Crystal & System & Functional & Remark & Reaction enthalpy at 298 K [eV] \\
\hline
reaction Rh(MeCp)(chd)(g) → Rh(s) + cyclo[C(CH2)CHCHCHCH](g) + C6H6(g) + 3/2 H2(g) & chd: 1,3-cyclohexadiene & ωB97M-V with measured sublimation enthalpies & this method missed its lab check & 0.63 \\
reaction RuCp2(g) + 25 O3(g) → Ru(s) + 10 CO2(g) + 25 O2(g) + 5 H2O(g) & - & CCSD(T) with measured sublimation enthalpies & - & -93.04 \\
reaction MoOCl4(g) + 5 BH3(g) → Mo(s) + 4 BH2Cl(g) + BH2OH(g) + 2 H2(g) & - & ωB97M(2) with measured sublimation enthalpies & the same calculation in ωB97M-V missed its lab check & -5.33 \\
reaction Al(N(CH3)2)3(g) + Ir(CH2CHCH2)(CO)3(g) → IrAl(s) + 3 CH3NCH2(g) + 3/2 C2H4(g) + 3 CO(g) + H2(g) & - & ωB97M-V with measured sublimation enthalpies and rev-vdW-DF2's formation energy of the solid & this method missed its lab check & 3.56 \\